DFT (PBE) run on WCSe, atomically thin sheet finished: N(E) within ~0.2 eV of E_F = 0.306 states/eV per atom
r2SCAN meta-GGA run on CaF2-type platinum dialuminide finished: N(E) within ~0.2 eV of E_F = 0.376 states/eV per atom, ⟨v_F⟩ = 10.34 10⁵ m/s, melting temperature T_m = 1809 K [experiment: melting point 1406 °C (CaF2 type)]